Calculations on RaAg2SnS4 (I222) with SCAN yield a CBM effective mass of 0.29 m₀.